Simulation summary

Compound	Space group	System	Theory	Remark	Result
TaW	Cmme	+1% biaxial strain in the (100) plane	DFT-r2SCAN	-	volume per atom 17.1 A^3/atom
S2ScTaTe2	P3m1, trigonal	-	SevenNet-0 (machine-learned potential)	doubtful: it includes the strain energy of another functional's geometry	formation enthalpy -0.98 eV/atom
Ge3N8Sn3	Imm2, orthorhombic	-	PET-MAD-S 1.6 (machine-learned potential)	-	formation enthalpy 0.07 eV/atom
Fe2Co3PtNi6	Pm	-2% biaxial strain in the (010) plane	EAM (force field)	-	total energy per atom referenced to zero strain 5.089 meV per atom; mean biaxial stress (tension positive) -3.875 GPa